DFT results

crystal, space group, functional, result
LaAlH6, R-3, r²SCAN, calculated energy band gap 3.00 eV
Nb3ReRu2, P-3m1, r²SCAN, formation enthalpy -0.27 eV atom⁻¹